{"compound": "Ca-Ni-Li-Ga compound CaNiLiGa", "space_group": "R3m", "method": "PET-OMat-S (machine-learned potential)", "formation energy [eV per atom]": -0.32}
{"compound": "yttrium copper arsenide (YCuAs)", "space_group": "P6_3/mmc", "method": "TM", "formation energy [eV per atom]": -0.94}
{"compound": "NiPtAs2", "space_group": "P-3m1", "method": "DFT-PBEsol", "formation energy [eV per atom]": -0.30}
{"compound": "lanthanum silver sulfide (La5AgS8)", "space_group": "F-43m", "method": "revTPSS", "remark": "doubtful: it includes the strain energy of another functional's geometry", "formation energy [eV per atom]": -1.85}
{"compound": "LaYCu2Ga6", "space_group": "Amm2", "method": "DFT-HSE06", "formation energy [eV per atom]": -0.58}
{"compound": "MgZnSe2", "space_group": "R-3m", "method": "DFT (LDA)", "formation energy [eV per atom]": -0.86}
{"compound": "Ir-Rh compound IrRh", "space_group": "Pmmn", "method": "MACE-MPA-0 (machine-learned potential)", "formation energy [eV per atom]": -0.02}
{"compound": "Ta-Pt compound TaPt", "space_group": "P4/nmm", "method": "WC", "remark": "doubtful: it includes the strain energy of another functional's geometry", "formation energy [eV per atom]": -0.62}